First-principles data

AuBiO2, (001) thin film, about 12 Å thick, orientation given in the ordered crystal's axes, with antimony in place of the outermost bismuth | DFT (PBEsol) | electron affinity 3.78 eV
Al3In2N5 (C2, monoclinic), (100)-oriented surface, 10.9-Å-thick slab | DFT (PBEsol) | electron affinity 3.56 eV
chalcopyrite BCuSe2 (I-42d, tetragonal), (110)-oriented surface, 7.4-Å-thick slab | DFT-LDA | electron affinity 4.11 eV
BrPoRh (C2/m, monoclinic), 2D sheet, 1-layer slab | r2SCAN+D3(BJ) | electron affinity 3.97 eV
AsGaIn2Sb2 (I-4m2, tetragonal), (100)-oriented surface, 6.6-Å-thick slab | DFT (PBEsol) | electron affinity 4.40 eV
Cl2N2O4PdRb2 (Cmce, orthorhombic), (100)-oriented surface, 7.6-Å-thick slab | r2SCAN+SOC | electron affinity 2.94 eV
F2OPb2 (P4_2/nmc, tetragonal), (100)-oriented surface, 8.2-Å-thick slab | hybrid DFT (HSE06) | electron affinity 2.49 eV
CaC4O4 (I41/amd), (110) surface, 9.7 Å film | DFT (PBEsol) | electron affinity 3.60 eV
OPb (P6_3mc, hexagonal), 2D sheet, 1-layer slab | HISS | electron affinity 1.85 eV
CdS2Sn (P6_3mc, hexagonal), (11-20)-oriented surface, 9.9-Å-thick slab | GAM | electron affinity 3.55 eV
NpBr3 (P63/m), (0001) surface, 4.4 Å film | hybrid DFT (HSE06) | electron affinity 3.02 eV
Br5Li3Tl2 (C2/m, monoclinic), (010)-oriented surface, 4.2-Å-thick slab | hybrid DFT (HSE06) | electron affinity 2.22 eV